Simulation summary

According to r2SCAN+D3(BJ)-ATM, AgYLaCa(110) [#99] (5.1 Å film) has a density of states within about 0.2 eV of the Fermi energy of 1.025 states/eV per atom.